Computed values

We ran ωB97M-V/SMD//B3LYP-D4 with no outer waters on aqueous-phase [WO(C7H4O3)(OH)2(H2O)] (distorted octahedral, singlet, ligand bound by 1 carboxyl O and 1 phenolic O; ligand, in any protonation state: salicylate) and found that its IAO net charge q(W) is 2.13 e, its intrinsic atomic orbital charge on the salicylate ligand is -1.01 e, its sum of IAO atomic charges over the coordinated water molecule is 0.14 e, its mean IAO fragment charge per hydroxido ligand is -0.33 e, its IAO charge q(O) of the oxo group is -0.59 e and its highest IAO charge on any H atom is 0.439 e.